First-principles data

Task: estimate the r2SCAN result for Cu2BeSiSe4 in I-4.
Answer: crystallographic density Dx 5.07 g/cm^3, energy relative to the most stable decomposition products 2 meV per atom and crystal binding energy relative to isolated atoms 3.81 eV per atom